DFT results

According to SCAN, SnZr2SrBa2O9 in P-3m1 has a m_e* of 0.80 m0. According to PBEsol, La2Te2HF in P-6m2 has a m_e* of 0.30 m0. According to LDA, α-tungsten trioxide in P4/nmm (remark: doubtful) has a m_e* of 0.22 m0. When WO3 (P21/c) is measured, the electron mass is 0.9 m_e (298 K, approximate value). At the r2SCAN level, Al2In4P3As3 in P3m1 shows a m_e* of 0.09 m0. According to HSE06, pyrite-type platinum pernitride has a m_e* of 0.65 m0. According to HSE06+D3(BJ), C3H6N10O3 in P1 (remark: doubtful) has a m_e* of 6.32 m0. At the MGGAC level, LiSbO2 in P4/nmm shows a m_e* of 0.29 m0. At the HSE06 level, RbNaGeF6 in P312 shows a m_e* of 0.61 m0.